Zr substituting for one Si atom at a depth of 4.2 Å in Si-terminated RhSi(011) (MnP structure), indices refer to a cell with b < a < c / BEEF-vdW on rescaled rev-vdW-DF2 geometries (remark: the same calculation in rev-vdW-DF2 missed its lab check on pure metals; a whole plane shifted sideways, so it may depend on the slab's size) / E$_{sub}$ (Zr replacing Si, solid Zr and Si as references) 1.40 eV
Ge substituting for one Ti atom in the first layer of the Ti(0001) surface / r²SCAN+rVV10 on rescaled rev-vdW-DF2 geometries (remark: the same calculation in rev-vdW-DF2 missed its lab check on pure metals; magnetic, but relaxed without spin) / E$_{sub}$ (Ge replacing Ti, solid Ge and Ti as references) -2.46 eV / seg. energy (ref. like site at depth 4.5 Å, negative favors this site) -0.74 eV